Crystal & System & Theory & Remark & Energy of the crystal that it was cut from relative to the bulk monoclinic (P21/c) phase [meV per cation] \\
\hline
substrate-free Hf$_{0.5}$Zr$_{0.5}$O$_{2}$ film with a thickness of 5 cation layers, cut parallel to the (111) plane of the polar Pca21 crystal & polar axis: c, ordering: alternate Hf and Zr planes, adsorbate loading per face: 3 H$_{2}$O per 45 Å² & LDA on r2SCAN+rVV10 geometries & not checked against measurements & 43.3 \\
substrate-free ZrO$_{2}$ film with a thickness of 3 cation layers, cut parallel to the (110) plane of the polar Pca21 crystal & polar axis [001], no adsorbates & r2SCAN+rVV10 & not checked against measurements & 34.8 \\
substrate-free HfO$_{2}$ film with a thickness of 3 cation layers, cut parallel to the (100) plane of the polar Pca21 crystal & polar axis [001], no adsorbates & r2SCAN+rVV10 & not checked against measurements & 44.8 \\